First-principles data

formula & symmetry & theory & remark & result & lab value \\
\hline
BeK4P2 & #12 & r²SCAN+rVV10 & - & net magnetic moment μ 0.00 Bohr magnetons per atom & - \\
CrTiO4 & Pmn21 & r²SCAN+U & - & heat of formation -2.60 eV per atom & - \\
ZnIrGe & #129 & DFT (r2SCAN) & - & D_calc 11.46 g/cm3; density of states at the Fermi level 0.30 per eV per atom & - \\
MgPuO2(OH)4·2H2O & #2 & r²SCAN+rVV10 & the magnetic order is undecided & max. atomic moment 1.71 μ_B; magnetic polarization J 0.15 T; energy change from FM to the most stable non-FM ordering 0.0 meV per magnetic atom & - \\
CuNi(OH)2F2 & Fdd2 & a study of an altermagnet's splitting in HSE06 (with r²SCAN's k-mesh correction) & from a coarse k-mesh & mean AM spin splitting at the HSE06 level 0.060 eV & - \\
EuLaSi4 & #119 & DFT (r2SCAN) & - & max. atomic moment 6.75 μ_B; magnetic polarization J 0.63 T; absolute spin polarisation at the Fermi level 12 %; energy change from FM to the most stable non-FM ordering 1.9 meV per magnetic atom & - \\
LaIr2Si2 & I4/mmm & DFT (r2SCAN) & - & net magnetic moment μ 0.00 Bohr magnetons per atom & - \\
D022 Ni3V & - & PBEsol+DMFT at 600 K with a fixed double counting, paramagnetic & - & paramagnetic DMFT band gap 0.0 eV; DMFT mass renormalization 1.4; linear specific-heat coefficient γ (DMFT, per f.u.) 7.3 mJ/(mol K²); largest unscreened (instantaneous) local moment along one axis within DMFT 1.89 μ_B; largest long-time local moment (z component, paramagnetic DMFT) 0.2 μ_B & - \\
CuSr2O2I2 & #139 & r²SCAN+rVV10 & - & D_calc 5.44 g/cm3; signed distance to the hull of all other phases (positive above) -27 meV/atom; cohesive energy (E_coh) 4.38 eV per atom & - \\
Sc2S3-type lutetium(III) selenide & - & DFT (r2SCAN) & - & heat of formation -2.10 eV per atom & - \\
PdNa2S2 & #36 & hybrid DFT (HSE06) & - & calculated minimum direct energy gap 2.62 eV; D_calc 3.58 g/cm3; signed distance to the hull of all other phases (positive above) -38 meV/atom & - \\
W3N4S7Br4 & #1 & the learned potential PET-MAD, at its own relaxed structure and not DFT's & - & equilibrium volume predicted by a machine-learned interatomic potential 28.15 Å^3/atom; E_f (MLIP energies, MLIP-relaxed geometries) -0.435 eV per atom; MLIP energy above competing phases (MLIP-relaxed structures) 68 meV/atom & - \\
TiNi2B2C & I4/mmm & DFT (r2SCAN) & - & heat of formation -0.32 eV per atom & - \\
Ca3Mn2N2F4 & Immm & hybrid DFT (HSE06) & - & average volume per atom 13.9 Å^3/atom & - \\
LuGd3As4 & #221 & DFT (r2SCAN) & - & G-modulus 57 GPa; elastic modulus 137 GPa & - \\
GdBaRbH6 & #4 & DFT (r2SCAN) & - & D_calc 4.49 g/cm3; signed distance to the hull of all other phases (positive above) 33 meV/atom; cohesive energy (E_coh) 2.85 eV per atom & - \\
H-phase Ti2CS & - & DFT (PBE) & - & bulk modulus K 180 GPa & bulk modulus 145 GPa (sound velocities) \\
Ni2ZrSe & #194 & DFT (PBE) & - & net magnetic moment μ 0.00 Bohr magnetons per atom & - \\
W2RbI2Br5 & #43 & r²SCAN+U & - & D_calc 5.29 g/cm3; signed distance to the hull of all other phases (positive above) 39 meV/atom & - \\
FeMn2O6 & #113 & r²SCAN+U & - & net magnetic moment μ 0.44 Bohr magnetons per atom & - \\
ThAsTe & P4/nmm & DFT (PBE) & - & average volume per atom 27.6 Å^3/atom & - \\
AlTi2ScC4 & #71 & DFT (r2SCAN) & - & average volume per atom 10.4 Å^3/atom & - \\
NaMo6Se2S6 & R-3 & DFT (r2SCAN) & the magnetic order is undecided & max. atomic moment 0.11 μ_B; magnetic polarization J 0.05 T; absolute spin polarisation at the Fermi level 26 %; energy change from FM to the most stable non-FM ordering 2.2 meV per magnetic atom & - \\
RhAuRb2Cl6 & #225 & r²SCAN+rVV10 & - & average volume per atom 24.7 Å^3/atom & - \\